## ordered Ba0.5Sr0.5TiO3 (P4mm), ε_biax = +3% in the (001) plane
AM05 results
remark: doubtful
directionally averaged hole effective mass (harmonic mean): 1.166 mₑ

## Ga2Al2P3As (Pm), +3.6% biaxial strain in the (100) plane, other dimensions held
PBE+D3(BJ) results
directionally averaged hole effective mass (harmonic mean): 0.230 mₑ
strain energy: 32.50 meV per atom
avg. in-plane stress (+ = tension): 6.345 GPa